compound & space group & functional & result \\
\hline
MnPd9Sb2 & #123 & r2SCAN & sizes of spin moments (with spin-orbit coupling, Mn) 4.27 μB \\
Mg2NiIr5B2 & #127 & r2SCAN & sizes of spin moments (with spin-orbit coupling, Ni) 0.82 μB \\
Cs4Pa3UO12 & Im-3m & r2SCAN & sizes of spin moments (with spin-orbit coupling, U) 0.86 μB; net spin moment (with spin-orbit coupling) 0.94 μB per formula unit \\
UCr6P4 & P-6m2 & r2SCAN & sizes of spin moments (with spin-orbit coupling, U) 1.89 μB \\
Ca2FeIr4Si3 & P-4m2 & r2SCAN & sizes of spin moments (with spin-orbit coupling, Fe) 3.01 μB \\
OsCl4 & #65 & r2SCAN+rVV10 & sizes of spin moments (with spin-orbit coupling, Os) 1.00 μB \\
Cs2ReF7 & C2/c & r2SCAN & sizes of spin moments (with spin-orbit coupling, Re) 0.96 μB; net spin moment (with spin-orbit coupling) 1.96 μB per formula unit \\
CsPbMgCl6 & #149 & r2SCAN+rVV10 & sizes of spin moments (with spin-orbit coupling, Pb) 0.19 μB \\
Rb3Y3PuO8 & #166 & r2SCAN & sizes of spin moments (with spin-orbit coupling, Pu) 3.36 μB; net spin moment (with spin-orbit coupling) 3.83 μB per formula unit \\
AmZn3P3 & Cmcm & r2SCAN & sizes of spin moments (with spin-orbit coupling, Am) 5.80 μB \\
V5WMn6 & Cmmm & r2SCAN & sizes of spin moments (with spin-orbit coupling, V) 2.02 μB; sizes of spin moments (with spin-orbit coupling, W) 0.96 μB; sizes of spin moments (with spin-orbit coupling, Mn) 2.65 μB; net spin moment (with spin-orbit coupling) 2.06 μB per formula unit \\
Na2CeBiSe4 & #10 & r2SCAN+rVV10 & sizes of spin moments (with spin-orbit coupling, Ce) 1.00 μB; net spin moment (with spin-orbit coupling) 0.99 μB per formula unit \\
GdPuO4 & I41/amd & r2SCAN & sizes of spin moments (with spin-orbit coupling, Gd) 6.84 μB; sizes of spin moments (with spin-orbit coupling, Pu) 2.79 μB; net spin moment (with spin-orbit coupling) 9.84 μB per formula unit \\
Rb3Np2S7 & Cmmm & r2SCAN+rVV10 & sizes of spin moments (with spin-orbit coupling, Np) 1.81 μB \\
Ba2PuHfO6 & #148 & r2SCAN & sizes of spin moments (with spin-orbit coupling, Pu) 3.36 μB \\
UPu2S6 & #71 & r2SCAN & sizes of spin moments (with spin-orbit coupling, U) 1.51 μB; sizes of spin moments (with spin-orbit coupling, Pu) 4.09 μB; net spin moment (with spin-orbit coupling) 9.61 μB per formula unit \\